DFT-r2SCAN run on A15 triniobium aluminide (Pm-3n) finished: net magnetic moment μ = 0.00 Bohr magnetons per atom
DFT-r2SCAN run on hexagonal Zr2VAl3 (P6_3/mmc) finished: net magnetic moment μ = 0.00 Bohr magnetons per atom